DFT results

| Formula | System | Method | TS bond length of the longer of the two Mn–N bonds that are cleaved [Å] | Lower-bound estimate of the transition structure's imaginary frequency [cm-1] |
|---|---|---|---|---|
| α-cristobalite SiO2(101) with 4.9 single silanols per nm² | reaction O-Mn(iPr-amd)* + H2O + H2O → O-Mn(OH)* + HiPr-amd + H2O (co-reactant's ligand exchange; following O-H* + Mn(iPr-amd)2 → O-Mn(iPr-amd)* + HiPr-amd; the grafted Mn is bonded to one O and one OH of the surface; iPr-amd = N,N'-diisopropylacetamidinato), 1.63 nm² cell | r²SCAN+rVV10 | 2.39 | 1040 |